| compound | space group | system | method | remark | result |
|---|---|---|---|---|---|
| anatase (O₂Ti) | - | +1.5% biaxial strain in the (001) plane | rigid-ion Morse (force field) | - | energy difference ΔE with respect to the unstrained lattice 4.809 meV per atom; mean in-plane stress σ∥ (positive = tensile) 4.444 GPa |
| ordered In₀.₅Ga₀.₅N | R3̄m | at 8 GPa | PBEsol | - | volume per atom 11 Å³ per atom |
| AlInN₃Y | Imm2 | - | LDA | - | orientationally averaged effective hole mass (harmonic average) 0.462 m_0 |
| Ca₂O₆SnZr | P4/mmm | - | SCAN | doubtful | orientationally averaged effective hole mass (harmonic average) 1.422 m_0 |
| Cl₂NiO₂Sn | - | 2D form, +0.75% uniaxial strain along a shortest lattice vector | LDA | - | a 3.359 angstrom; b 3.961 angstrom; average nearest-neighbor distance 2.150 angstrom; out-of-plane distance between the outermost atoms 5.130 angstrom; shortest O nearest-neighbour distance 2.009 angstrom; longest O bond length in the first coordination shell 2.209 angstrom |
| Al2AsSb | R3m | +1.5% biaxial strain in the (0001) plane, other dimensions held | MACE-MPA-0 (machine-learned potential) | - | minimum optical phonon frequency ω_min at the Γ point (imaginary modes negative) 60.80 cm^-1 |
| Ni₂O₅Sr₃ | Immm | - | vdW-DF2 | - | magnetization M 0.1 Bohr magnetons per atom |
| MgNa₂Sn | P6₃/mmc | +2% uniaxial strain along [0001] | PBEsol | - | avg. transverse strain εT -0.141 % |